{"formula": "zinc-blende Al0.67Sc0.33N co-doped with 4.17% Zn on the cation sublattice and 4.17% O on the anion sublattice", "case": "stress-free, one quasi-random Al30Sc16Zn2N46O2 cell", "xc": "r²SCAN+rVV10", "volume per cation site [Å³]": 23.34}
{"formula": "polar orthorhombic (Pca21) ZrO2 with Mg on 3.12% of the cation sites and Mo on 3.12% of the cation sites", "case": "stress-free, one quasi-random Zr30MgMoO64 cell, uniform polarization reversal through the tetragonal structure", "xc": "DFT (r2SCAN)", "remark": "the same calculation in r2SCAN+rVV10 missed its lab check; real films switch at far lower fields", "intrinsic coercive field from the path's steepest slope (forward) [MV/cm]": 7.1, "intrinsic coercive field from the path's steepest slope (backward) [MV/cm]": 6.7}